Computed values

[DFT-r2SCAN] potassium iodate (KIO3) (P-42_1c), window: 700 1400: strongest Raman line between 700 and 1400 cm⁻¹ = 755 cm⁻¹, scattering efficiency of the strongest Raman line between 700 and 1400 cm⁻¹ = 1525.7 10⁻⁹ per cm and steradian, scattering efficiency of all the Raman lines between 700 and 1400 cm⁻¹, longitudinal ones aside = 2935.7 10⁻⁹ per cm and steradian, share of the strongest Raman line between 700 and 1400 cm⁻¹ in the spectrum's area = 40 %, highest vibration at Γ, without the longitudinal shift = 803 cm⁻¹